First-principles data

When rhombohedral LiCuHfBr6 (space group R3, #146) is calculated with PBEsol+U+D3(BJ) (remark: doubtful: it includes the strain energy of another functional's geometry), the excess enthalpy over a mechanical mixture of R-3 Cu2HfBr6 and R-3 Li2HfBr6 is 1.888 meV per atom.